First-principles data

1. InP, O substitutional on P next to an O substitutional on P, charge +1, spin 1/2, about Cs symmetry, nucleus: P with 4 In at 2.56 Å, 6.53 Å from the atom with the most spin, mean of 2 alike: DD-PBE0 on HSE06 geometries (remark: this charge is never the stable one; the isotropic part lacks core polarization) isotropic component of the phosphorus-31 hyperfine tensor 18.0 MHz, b(³¹P) (A∥ = a + 2b) 4.13 MHz